Compound & Space group & Case & Method & Mean atomic volume [Å3/atom] \\
\hline
BiSbSe$_3$ & #8 & - & PET-OMat-S+D3(BJ) (machine-learned potential) & 27.1 \\
ordered Zr$_{0.4}$Ti$_{0.6}$N & #166 & ε$_{biax}$ = +1% in the (0001) plane & PET-MAD-S 1.6 (machine-learned potential) & 10.7 \\